Calculated properties

1. α-cristobalite SiO2(101) with 4.9 single silanols per nm², reaction O-Mo(NtBu)2(NMe2)* → O-Mo(NtBu)(NMe2)(NH)* + Me2C=CH2 (alkene elimination; following O-H* + Mo(NtBu)2(NMe2)2 → O-Mo(NtBu)2(NMe2)* + HNMe2; the grafted Mo is bonded to one O of the surface), 1.63 nm² cell: HSE06-D3(BJ)//r2SCAN+rVV10 (remark: not checked against measurements; a lower path may exist) forward barrier, highest climb from a minimum to a saddle point 2.46 eV
2. unpassivated a-InGaZnO4 surface, reaction ZrCl4 → ZrCl3* + Cl* (dissociative adsorption), cell area 1.16 nm²: rev-vdW-DF2//r2SCAN+rVV10 (remark: r2SCAN+rVV10 missed its lab check on barriers; one patch of a glass that a learned potential made) transition-state energy above the adsorbed reactants 0.42 eV, ΔETS (vs. separated reactants) -2.81 eV, energy barrier in the reverse direction 0.09 eV